single Pt atom adsorbed at a close-packed step of Cu(100) by transition-state theory on r²SCAN+rVV10 (remark: this method missed its lab check on barriers; the prefactor is assumed, and may be tenfold off) → k_ex,down per path (T = 25 °C) 400 s⁻¹, k_ex,down per path (T = 100 °C) 37000 s⁻¹, k_ex,down per path (T = 250 °C) 6.6e+06 s⁻¹, k_ex,down per path (T = 400 °C) 1.2e+08 s⁻¹